Calculated properties

formula, space group, system, theory, remark, result
Fe4Co, -, "(100) film, about 11 Å thick ({211} on the underlying cubic axes), with Ru for the outermost Fe", PBE, -, DOS within ~0.2 eV of EF 1.176 states/eV per atom; spin polarization P close to the Fermi level 2.45 %; max. atomic spin moment ms 2.527 μB
B2 NiAl(110) slab, -, film thickness 8.2 Å, optB88-vdW, -, DOS within ~0.2 eV of EF 0.503 states/eV per atom
orthorhombic TaNbAsP(010) slab, Imm2, film thickness 5.1 Å, PBE, -, DOS within ~0.2 eV of EF 0.967 states/eV per atom
WC-type WN(11-20) slab, -, film thickness 8.6 Å, PBE, -, DOS within ~0.2 eV of EF 0.542 states/eV per atom
trigonal Nb2C(11-20) slab, P-3m1, film thickness 6.3 Å, LDA, -, DOS within ~0.2 eV of EF 0.860 states/eV per atom
TaC, -, "thin (110)-oriented layer, ≈9 Å thick, Ta → Hf substitution at the outermost Ta sites", PBE, -, DOS within ~0.2 eV of EF 0.368 states/eV per atom
rhombohedral RuPdSi4(11-20) slab, R-3m, film thickness 6.0 Å, PBE, -, DOS within ~0.2 eV of EF 0.457 states/eV per atom
Ta3B2, P4/mbm, "(100) surface, 9.3 Å film", PBE, -, DOS within ~0.2 eV of EF 0.526 states/eV per atom
h-GaTe, -, -, PBE+D3(BJ), -, DOS within ~0.2 eV of EF 0.019 states/eV per atom
monoclinic WMo2C3(010) slab, Cm, film thickness 5.8 Å, r2SCAN, -, DOS within ~0.2 eV of EF 0.490 states/eV per atom
O1-CoO2, -, -, r²SCAN+D3(BJ), -, DOS within ~0.2 eV of EF 0.666 states/eV per atom; average electron speed at the Fermi level 1.829 10⁵ m/s; spin polarization P close to the Fermi level -94.70 %; max. atomic spin moment ms 0.698 μB
fluorite-type PtAl2, Fm-3m, "(111) surface, 6.8 Å film", PBE, -, DOS within ~0.2 eV of EF 0.446 states/eV per atom
In, -, "thin (100)-oriented layer, thickness ≈ 8 Å", PBEsol, doubtful, DOS within ~0.2 eV of EF 0.375 states/eV per atom
VPtNi, Imm2, -, PBEsol, -, DOS within ~0.2 eV of EF 0.787 states/eV per atom; average electron speed at the Fermi level 3.629 10⁵ m/s
trigonal PtCuAl3(11-20) slab, P3m1, film thickness 8.5 Å, LDA, -, DOS within ~0.2 eV of EF 0.292 states/eV per atom
tetragonal Co2NiSi6(101) slab, I4/mmm, film thickness 7.4 Å, PBE, -, DOS within ~0.2 eV of EF 0.456 states/eV per atom
Co3Pd2, I4/mmm, "(110) surface, 3.7 Å film", PBEsol, -, DOS within ~0.2 eV of EF 1.283 states/eV per atom; spin polarization P close to the Fermi level -78.27 %; max. atomic spin moment ms 1.986 μB
hexagonal LiC6, P6/mmm, -, PBE+D3(BJ), -, DOS within ~0.2 eV of EF 0.158 states/eV per atom
LiYGa4, P-6m2, "(11-20) surface, 8.7 Å film", r2SCAN, -, DOS within ~0.2 eV of EF 0.523 states/eV per atom
orthorhombic CoNiB2(100) slab, Pmn2_1, film thickness 4.5 Å, LDA, -, DOS within ~0.2 eV of EF 0.639 states/eV per atom
cubic Ni2AuSn(110) slab, Fm-3m, film thickness 6.5 Å, PBEsol, -, DOS within ~0.2 eV of EF 0.624 states/eV per atom
orthorhombic HfTiN, Cmmm, -, rev-vdW-DF2, -, DOS within ~0.2 eV of EF 0.451 states/eV per atom
3R-NbSe2, -, -, LDA, -, DOS within ~0.2 eV of EF 0.853 states/eV per atom; average electron speed at the Fermi level 2.702 10⁵ m/s
monoclinic Rh2CoNi2Al5(100) slab, C2/m, film thickness 11.7 Å, PW91, -, DOS within ~0.2 eV of EF 0.469 states/eV per atom
monoclinic NbSnS4, P2/m, "ultrathin sheet, 4L", LDA, -, DOS within ~0.2 eV of EF 0.429 states/eV per atom
L12 Fe3Ni(111) slab, Pm-3m, film thickness 8.1 Å, PBE, -, DOS within ~0.2 eV of EF 1.165 states/eV per atom; spin polarization P close to the Fermi level -45.44 %; max. atomic spin moment ms 2.689 μB
Sb, -, "thin (0001)-oriented layer, thickness ≈ 15 Å", AM05, -, DOS within ~0.2 eV of EF 0.121 states/eV per atom
tetragonal Nb4CN2(100) slab, I-4m2, film thickness 8.8 Å, PBEsol, -, DOS within ~0.2 eV of EF 0.538 states/eV per atom
tetragonal InLiO, P4/mmm, -, PBEsol, -, DOS within ~0.2 eV of EF 0.163 states/eV per atom; average electron speed at the Fermi level 7.409 10⁵ m/s
hexagonal Fe2SeTe(11-20) slab, P-6m2, film thickness 5.8 Å, PBE, -, DOS within ~0.2 eV of EF 0.958 states/eV per atom; spin polarization P close to the Fermi level -45.09 %; max. atomic spin moment ms 1.670 μB
monoclinic TaSnSe4, P2/m, "ultrathin sheet, thickness 1 layer", LDA, -, DOS within ~0.2 eV of EF 0.451 states/eV per atom
Hf3Zr2N5, C2/m, -, PBE, -, DOS within ~0.2 eV of EF 0.332 states/eV per atom